When a shorted metal-ferroelectric-metal structure of Pca2_1 Hf0.5Zr0.5O2(001) with Mo(110) as top and bottom electrodes (8-cation-plane film, ordered cation arrangement, bcc Mo electrodes strained in-plane to match the film, sharp interfaces, single domain, P referenced to the cubic fluorite phase and pointing up, O interstitial between cation planes 7 and 8 counted from the bottom, 1 per 79 Å², charge-neutral supercell) is calculated with PBEsol with a finer k-mesh on r²SCAN+rVV10 geometries (remark: not checked against measurements; the defect may be spread over several sites), the formation energy of the added O (relative to O2 at 0 K, uncorrected) is -3.00 eV.